Zn3SeTe2 (No. 9) by GGA-PBEsol -> formation energy per atom -0.48 eV/atom
MgSiAsP (I212121) by r²SCAN -> crystal density 2.984 g/cm³, mean nearest-neighbour (NN) spacing 2.357 Å, lattice parameter a 5.771 Å, b 5.848 Å, unit cell dimension c 10.44 Å, mean bond length at the P site for 2-fold coordination 2.260 Å